Compound, Space group, System, Functional, Result, expt.
Al2CuIrMo2, F222, -, DFT-PBEsol, frequency of the lowest Γ-point optical mode (negative values denote imaginary frequencies) 104.3 1/cm; electron-phonon interaction constant lambda 0.407; electronic mean free path ℓ at room temperature 5.026 nm, -
TaGaOCl4, C2, -, vdW-DF2, atomic volume 24.9 Å3/atom, -
Cd3BaTe4, P4/mmm, -, DFT-r2SCAN, electronic density of states near the Fermi level (within about 0.2 eV) 0.401 states/eV per atom, -
Al4GeO8, C2/m, [100] axis strained uniaxially by -1%, DFT-r2SCAN, static εr 8.3, -
Al2InP2Sb, P3m1, -, DFT (LDA), electronic density of states near the Fermi level (within about 0.2 eV) 0.126 states/eV per atom, -
ZrMo4VN6, R3, -, PET-OMat-S (machine-learned potential), formation energy from the elements -0.63 eV/atom, -
AuAg2In, I4/mmm, -, HISS, atomic volume 18.4 Å3/atom, -
Mg2ZrS3O, Cm, -, DFT-HSE06, calculated lowest direct band-gap energy E_dir 3.342 eV, -
Au4Cr, C2/m, "+4.5% (001) biaxial strain, out-of-plane dimension fixed", PBEsol+DMFT, largest long-lived d-shell local moment in the paramagnetic state 4.494 Bohr magnetons; largest instantaneous d-shell magnetic moment 4.556 Bohr magnetons, -
AlW3Mo4, Pmmm, -, DFT-PBEsol, Debye temperature from elastic constants 387.9 K, -
Y4PNS2, P2/m, -, OFR2, atomic volume 19.5 Å3/atom, -
TiSrO3, R-3, -, DFT-PBEsol, static εr 17.3, TiSrO3 (Pm-3m): static permittivity 300 (microwave)